formula	case	functional	remark	computed Be p in-gap level position (majority spin, mean) relative to the valence band maximum [eV]	computed E − EV at the bottom of the majority-spin Be p gap level [eV]	computed highest energy of the majority-spin Be p-like gap state above the top of the valence band [eV]	occupancy f of the majority-spin gap level with Be p character [%]	fraction of the majority-spin Be p in-gap state localized on Be [%]
P63mc 4H-SiC with 1.56% substitution of C by Be (7.6×10²⁰ cm⁻³)	periodic neutral impurity centers of 3m symmetry, pseudo-cubic site with a first shell of 4 Si, pristine r2SCAN lattice vectors, non-SOC calculation	HSE06 on r²SCAN geometries	not checked against measurements; another form is close in energy, and other methods may prefer it; the valence band edge is ill-defined	0.61	0.58	0.61	100	27